DFT results

EAM (force field) predicts that Cu$_2$AgCo$_3$ (P3m1, No. 156) has an elastic constant C$_{44}$ of 38.92 GPa, a VRH Poisson's ratio of 0.358, a v$_L$ (polycrystal) of 4.686 km/s, a polycrystalline transverse sound velocity of 2.205 km/s and a θ$_D$^el of 317.9 K.